Calculated properties

platinum(IV) sulfide (space group P-3m1) / vdW-DF-cx / density 8.17 g cm⁻³ / signed distance to the hull of all other phases (positive above) -105 meV atom⁻¹; vs expt.: density 7.85 g/cm³ (hexagonal, 298 K)
ZnGaAsS (space group Pmm2) / r2SCAN+rVV10 / density 4.80 g cm⁻³ / signed distance to the hull of all other phases (positive above) 33 meV atom⁻¹ / cohesive energy 3.39 eV per atom
Ti5B6 (space group Cmmm) / r2SCAN / density 4.59 g cm⁻³ / signed distance to the hull of all other phases (positive above) 3 meV atom⁻¹ / cohesive energy 6.46 eV per atom / density of states at the Fermi energy 0.36 per eV per atom
spinel calcium chromite / r2SCAN+U / density 4.21 g cm⁻³ / signed distance to the hull of all other phases (positive above) 67 meV atom⁻¹; vs expt.: CaCr2O4 (β, Pnma): density 4.87 g/cm³
MgB2C (space group Amm2) / r2SCAN / density 2.53 g cm⁻³ / signed distance to the hull of all other phases (positive above) 138 meV atom⁻¹ / cohesive energy 5.50 eV per atom / density of states at the Fermi energy 0.14 per eV per atom
AgIn5 (space group P4/mmm) / r2SCAN / density 7.77 g cm⁻³ / cohesive energy 2.47 eV per atom / density of states at the Fermi energy 0.46 per eV per atom
SrCaGa4I8 (space group I-4) / r2SCAN / density 4.53 g cm⁻³ / signed distance to the hull of all other phases (positive above) 126 meV atom⁻¹ / cohesive energy 2.75 eV per atom
Tl2In10Sn3Te19 (space group C2) / r2SCAN+rVV10 / density 5.95 g cm⁻³ / signed distance to the hull of all other phases (positive above) 31 meV atom⁻¹ / cohesive energy 3.00 eV per atom
Tl4WO5 (space group P1), no spin / r2SCAN+rVV10 / density 8.17 g cm⁻³ / cohesive energy 4.59 eV per atom
LuInN2 (space group R-3m) / r2SCAN+rVV10 / density 10.25 g cm⁻³ / signed distance to the hull of all other phases (positive above) 76 meV atom⁻¹ / cohesive energy 5.28 eV per atom
Tl4Si2Te5Se (space group P21) / r2SCAN+rVV10 / density 6.92 g cm⁻³ / signed distance to the hull of all other phases (positive above) 10 meV atom⁻¹ / cohesive energy 3.16 eV per atom
Fe7Ni8Ga (space group I4/mmm) / r2SCAN / density 8.57 g cm⁻³ / signed distance to the hull of all other phases (positive above) 16 meV atom⁻¹ / cohesive energy 4.67 eV per atom / density of states at the Fermi energy 0.57 per eV per atom
Ag2Ti2VO6(PO4) (space group P21) / r2SCAN+rVV10 / density 4.78 g cm⁻³ / signed distance to the hull of all other phases (positive above) 25 meV atom⁻¹ / cohesive energy 5.73 eV per atom
Fe3Co2 (space group R-3m) / r2SCAN / density 8.29 g cm⁻³ / signed distance to the hull of all other phases (positive above) 34 meV atom⁻¹ / cohesive energy 4.84 eV per atom / density of states at the Fermi energy 0.42 per eV per atom
MgBeSi (space group F-43m) / r2SCAN / density 2.27 g cm⁻³ / signed distance to the hull of all other phases (positive above) 157 meV atom⁻¹ / cohesive energy 3.34 eV per atom / density of states at the Fermi energy 0.10 per eV per atom
calcium orthovanadate (space group P21/c) / PBEsol / density 2.60 g cm⁻³ / signed distance to the hull of all other phases (positive above) 11 meV atom⁻¹; vs expt.: Ca3V2O8 (II, trigonal, R3c): density 3.172 g/cm³